Calculated properties

crystal; case; method; remark; harmonic vibrational wavenumber ν̃ [cm-1]
α-cristobalite SiO2(101) with 4.9 single silanols per nm²; gain peak (mostly the antisymmetric C-H stretch of CH3 bonded to O) in the infrared difference spectrum (after less before, reacting groups only, field normal to the surface, 20 cm-1 line width) of the step O-H* + Hf(MeCp)2Me(OMe) → O-Hf(MeCp)2(OMe)* + CH4, 1.6 nm² cell; r²SCAN+rVV10; "such values missed their lab check in r2SCAN+rVV10; the product may have lower forms"; 3051